crystal & system & theory & remark & arithmetic mean of the Cl-Hf ICOHP over added Cl atoms bonded to 1 Hf [eV] & mean Cl-Hf bond order (ICOBI) for added Cl bonded to 1 Hf \\
\hline
initially bare monoclinic HfO2(-111), after adsorbing 6.9 HCl per nm² & 1.31 nm² cell & r²SCAN+rVV10 & a rebuilt layer, which a real surface needn't reach; from a provisional projection & -3.88 & 0.61 \\